Computed values

| Compound | Space group | Theory | Superconducting Tc within the isotropic approximation to Eliashberg theory [K] |
|---|---|---|---|
| Al2AgY | R-3m, No. 166 | isotropic Eliashberg theory in PBEsol | 0.5 |
| PdTa5Hf2 | P4/mmm, No. 123 | isotropic Eliashberg theory in PBEsol | 4.4 |